Simulation summary

r²SCAN run on amorphous InGaZnO₄ with a low mass density of 4.75 g cm⁻³, In atom (bonded to 5 O at 2.09 to 2.18 Å), melt-quench model no. 6, without defects (remark: such values missed their lab check, which had only other elements; a learned potential made the glass) finished: ¹¹⁵In NMR quadrupolar coupling parameter C_Q = 118 MHz, asymmetry parameter η of the electric field gradient tensor = 0.39
LAK on r²SCAN geometries run on amorphous In-Zn oxide (In:Zn = 1:5), In atom (bonded to 5 O; 3.91 Å from the defect) at interstitial H (charge -1; as H on metal; nearest metals Zn at 1.7 Å, Zn at 1.7 Å, In at 2.7 Å, In at 3.0 Å and Zn at 3.0 Å) (remark: such values missed their lab check, which had only other elements; a learned potential made the glass; usually not the lowest form at this charge) finished: ¹¹⁵In NMR quadrupolar coupling parameter C_Q = 100 MHz